Simulation summary

We ran HSE06 on a neutral C vacancy defect in Sc$_4$CNO$_2$ [I4/mmm, no. 139] (40 atoms per supercell) and found that its density of states N(E) averaged over approximately E$_F$ ± 0.4 eV is 0.180 states/eV per atom. When the (110) surface plane of MnW$_3$V$_4$ [P4/mmm, no. 123] (6.4 Å thick layer) is calculated with r2SCAN, the workfunction is 4.88 eV. We ran PET-OMAD-S (machine-learned potential) on S at the As position in chalcopyrite zinc tin arsenide (on 1 of 16 sublattice sites) and found that its substitution energy E$_{sub}$ is -0.43 eV. Experimentally, bulk RuTiP (C22 (Fe2P type), P-62m) has a band gap of 0 eV (a metal, no gap). We ran HSE06 on the (10-10) surface plane of RuTiP [P-62m, no. 189] (16.1 Å thick layer) and found that its calculated E$_g$ is 0.00 eV. When the (0001) surface plane of Cu$_3$Pt [P6$_3$/mmc, no. 194] (6.3 Å thick layer) is calculated with r2SCAN+SOC, the surface formation energy is 1.60 J/m2. When a neutral Al vacancy defect (site 2 of 2) in Al$_3$Sc$_5$ [P4/mmm, no. 123] (32 atoms per supercell) is calculated with r2SCAN, the density of states N(E) averaged over approximately E$_F$ ± 0.4 eV is 0.902 states/eV per atom. When the (110) surface plane of La$_2$MgO$_4$ [Cmce, no. 64] (10.0 Å thick layer) is calculated with HSE06, the ionisation energy is 5.53 eV. When the (001) surface plane of Hf$_2$Sb [I4/mmm, no. 139] (14.2 Å thick layer) is calculated with HSEsol (remark: doubtful: it includes the strain energy of another functional's geometry), the surface formation energy is 2.67 J/m2. When a (110)-oriented film of AlYSi (around 7 Å in thickness, indices relative to the ordered structure's axes, outermost Al exchanged for In) is calculated with HSE06, the workfunction is 3.96 eV. When the (010) surface plane of Ga$_2$CrSb$_2$ [Ibam, no. 72] (17.5 Å thick layer) is calculated with optB86b-vdW, the net spin moment is 0.39 μB/atom. When the (110) surface plane of RuWTa$_4$ [P4/mmm, no. 123] (4.5 Å thick layer) is calculated with r2SCAN, the surface formation energy is 2.92 J/m2. We ran MACE-MPA-0 (machine-learned potential) on the (110) surface plane of Ru$_3$Sr$_2$O$_8$ [C2/m, no. 12] (16.2 Å thick layer) and found that its surface formation energy is 0.82 J/m2. We ran TASK on the (110) surface plane of Ti$_2$CrTe$_4$ [C2/m, no. 12] (3.6 Å thick layer) and found that its net spin moment is 0.86 μB/atom. When the (11-20) surface plane of ZnIr$_3$ [P-6m2, no. 187] (8.2 Å thick layer) is calculated with PBEsol, the surface formation energy is 2.80 J/m2. We ran LDA on Hg2Zn5Te7 [Cm] (remark: doubtful: it includes the strain energy of another functional's geometry) and found that its heat of formation is -0.30 eV per atom. We ran v2-sregTM on TaSn$_2$VTe$_2$Se$_6$ [Pm, no. 6] and found that its density of states N(E) averaged over approximately E$_F$ ± 0.4 eV is 0.455 states/eV per atom, its spin polarization P close to the Fermi level is 31.05 % and its largest local spin magnetic moment μ$_{spin}$ is 1.433 μB.